Calculations on Nb-site Mn in NbCoCu in Imma (dopant: Mn, 25%) with DFT (r2SCAN) yield a density of electronic states g(E) within roughly 0.4 eV on either side of the Fermi level of 0.864 states/eV per atom, a spin polarization ratio near the Fermi energy of -2.06 %, a cell spin magnetic moment of 8.859 Bohr magnetons and a largest single-site spin moment (m_max) of 3.634 Bohr magnetons.
With revPBE, we obtain for TiRuV2O6 in R3 a density of electronic states g(E) within roughly 0.4 eV on either side of the Fermi level of 0.471 states/eV per atom, a spin polarization ratio near the Fermi energy of 78.84 % and a largest single-site spin moment (m_max) of 1.726 Bohr magnetons.
Calculations on Si4Ge3C in P-43m with DFT (r2SCAN) yield a density of electronic states g(E) within roughly 0.4 eV on either side of the Fermi level of 0.054 states/eV per atom and a formation energy referenced to the F-43m phases of SiC and SiGe of 284.9 meV per atom.
Calculations on Si-site Ge in trimanganese silicide in Fm-3m (dopant: Ge, 12.5%) with DFT (PBEsol) (remark: doubtful) yield a density of electronic states g(E) within roughly 0.4 eV on either side of the Fermi level of 0.844 states/eV per atom, a spin polarization ratio near the Fermi energy of 71.24 %, a cell spin magnetic moment of 8.503 Bohr magnetons and a largest single-site spin moment (m_max) of 2.309 Bohr magnetons.
With DFT (r2SCAN), we obtain for TiRe2 in P6_3/mmc a density of electronic states g(E) within roughly 0.4 eV on either side of the Fermi level of 1.024 states/eV per atom.
With DFT-LDA, we obtain for a neutral Rb vacancy in RbAgF3 in Pm-3m (35-atom supercell) a density of electronic states g(E) within roughly 0.4 eV on either side of the Fermi level of 0.267 states/eV per atom.
Calculations on S-site Sb in PtSTe in P3m1 (dopant: Sb, 16.7%) with DFT-LDA yield a density of electronic states g(E) within roughly 0.4 eV on either side of the Fermi level of 0.299 states/eV per atom.
Calculations on a substitutional Bi impurity in hcp aluminum (site fraction 1/48) with DFT (r2SCAN) (remark: doubtful) yield a density of electronic states g(E) within roughly 0.4 eV on either side of the Fermi level of 0.342 states/eV per atom.
With DFT (PBE), we obtain for a neutral Ti vacancy in TiW in Pm-3m (32-atom supercell) a density of electronic states g(E) within roughly 0.4 eV on either side of the Fermi level of 1.092 states/eV per atom.
With DFT (PBEsol), we obtain for Heusler MnCo2Si a density of electronic states g(E) within roughly 0.4 eV on either side of the Fermi level of 0.386 states/eV per atom and a largest single-site spin moment (m_max) of 2.934 Bohr magnetons. In the lab, it shows an ordered moment of 3.57 μB (Heusler, for Mn).
With optB88-vdW, we obtain for C-site Cl in Hf2TiCN2 in P3m1 (site fraction 1/4) a density of electronic states g(E) within roughly 0.4 eV on either side of the Fermi level of 0.340 states/eV per atom.
Calculations on MoGaAs in Fmm2 (biaxially strained by +0.8% in the (110) plane) with r2SCAN+rVV10 yield a density of electronic states g(E) within roughly 0.4 eV on either side of the Fermi level of 0.229 states/eV per atom.
Calculations on Pb substituting for Ti in TiNb2CN2 in P-3m1 (1 in 4) with vdW-DF-cx yield a density of electronic states g(E) within roughly 0.4 eV on either side of the Fermi level of 0.398 states/eV per atom.
Calculations on neutral Pd on the Mn site in MnFePd6 in Fm-3m (32-atom supercell) with rVV10 yield a density of electronic states g(E) within roughly 0.4 eV on either side of the Fermi level of 0.983 states/eV per atom, a spin polarization ratio near the Fermi energy of -31.27 %, a cell spin magnetic moment of 32.89 Bohr magnetons and a largest single-site spin moment (m_max) of 3.889 Bohr magnetons.
With LAK, we obtain for C-site O (next to 6 Ta) in HfTaAlC in P-3m1 (site fraction 1/8) a density of electronic states g(E) within roughly 0.4 eV on either side of the Fermi level of 0.324 states/eV per atom.
With DFT-LDA, we obtain for NbSF2 in P4/mmm a density of electronic states g(E) within roughly 0.4 eV on either side of the Fermi level of 0.459 states/eV per atom.
Calculations on a neutral W vacancy (site 1 of 2) in W3MoSi8 in P2/m (24-atom supercell) with DFT (PBE) yield a density of electronic states g(E) within roughly 0.4 eV on either side of the Fermi level of 0.127 states/eV per atom.
With DFT (r2SCAN), we obtain for YRu3B2 in P6/mmm a density of electronic states g(E) within roughly 0.4 eV on either side of the Fermi level of 0.629 states/eV per atom.
Calculations on S-site P (site 3 of 3) in TaMoS3Se in P3m1 (site fraction 1/12) with PBE+D3(BJ) yield a density of electronic states g(E) within roughly 0.4 eV on either side of the Fermi level of 0.371 states/eV per atom.
Calculations on Pt-site Zn in MnP-type platinum silicide (site fraction 1/16) with DFT (PBEsol) yield a density of electronic states g(E) within roughly 0.4 eV on either side of the Fermi level of 0.272 states/eV per atom.
Calculations on the neutral Pt self-interstitial in fluorite-type PtGa2 (24-atom supercell) with PW91 yield a density of electronic states g(E) within roughly 0.4 eV on either side of the Fermi level of 0.394 states/eV per atom.
Calculations on N-site C (site 4 of 4) in HfZr5N6 in Pmmm (site fraction 1/12) with DFT (PBE) yield a density of electronic states g(E) within roughly 0.4 eV on either side of the Fermi level of 0.297 states/eV per atom.
With vdW-DF2, we obtain for the neutral Ti self-interstitial in Ba2TiNbO6 in P4/mmm (30-atom supercell) a density of electronic states g(E) within roughly 0.4 eV on either side of the Fermi level of 0.330 states/eV per atom.
With DFT (r2SCAN), we obtain for Cu substituting for Ag in NaAg2 in P6/mmm (1 in 18) a density of electronic states g(E) within roughly 0.4 eV on either side of the Fermi level of 0.261 states/eV per atom.
With DFT (PBE), we obtain for a neutral Cu vacancy (next to 10 Cu and 2 Ni) in NiCu3 in Cmmm (32-atom cell) a density of electronic states g(E) within roughly 0.4 eV on either side of the Fermi level of 0.574 states/eV per atom.
With DFT (PBE), we obtain for neutral Ti on the Hf site in HfTiC2 in R-3m (28-atom supercell) a density of electronic states g(E) within roughly 0.4 eV on either side of the Fermi level of 0.164 states/eV per atom.
With PBE+D3(BJ), we obtain for zirconium trichloride in P6_3/mcm (remark: doubtful) a density of electronic states g(E) within roughly 0.4 eV on either side of the Fermi level of 0.275 states/eV per atom.
With optB88-vdW, we obtain for a neutral Ti vacancy in TiHfCN in R3m (28-atom cell) a density of electronic states g(E) within roughly 0.4 eV on either side of the Fermi level of 0.195 states/eV per atom.
With DFT (PBEsol), we obtain for Ti-site Pb (next to 2 C and 4 N) in Ti2CN in Pmmn (dopant: Pb, 6.25%) a density of electronic states g(E) within roughly 0.4 eV on either side of the Fermi level of 0.306 states/eV per atom.
With DFT (PBEsol), we obtain for Al-site Ge in G-phase MnAl12 (site fraction 1/24) a density of electronic states g(E) within roughly 0.4 eV on either side of the Fermi level of 0.309 states/eV per atom.
Calculations on epsilon-Ag3Sn in Pmmn with DFT (PBE) yield a density of electronic states g(E) within roughly 0.4 eV on either side of the Fermi level of 0.271 states/eV per atom.
Calculations on CoNiCuPd in Pmm2 with DFT-LDA yield a density of electronic states g(E) within roughly 0.4 eV on either side of the Fermi level of 1.111 states/eV per atom, a spin polarization ratio near the Fermi energy of -54.16 % and a largest single-site spin moment (m_max) of 1.784 Bohr magnetons.